First-principles data

At the r²SCAN on HSE06 geometries level, a Li dopant on a Mg site paired with a Li dopant on a Mg site in magnesia (MgO) (charge 0, spin 1, about D2h symmetry, nucleus: Mg with 6 O at 2.07 to 2.12 Å, 2.12 Å from the atom with the most spin, mean of 4 alike) (remark: HSE06, which gave the structure, may spread the hole too far) shows a ²⁵Mg nuclear quadrupole coupling constant of 1.72 MHz and an integrated spin magnetization in the atom's Voronoi volume of -0.006 electrons.